Simulation summary

Compound; Space group; System; Method; Volume [Å³/atom]
Nb3TeI7; P3m1; -0.8% uniaxial strain along [11-20]; r2SCAN+D3(BJ); 32
monoclinic Ga3Al2P4Sb; #8; -; r2SCAN meta-GGA; 22